Compound & Space group & Method & Static dielectric constant κ \\
\hline
NaTlSe2 & R-3m & r²SCAN & 24.9 \\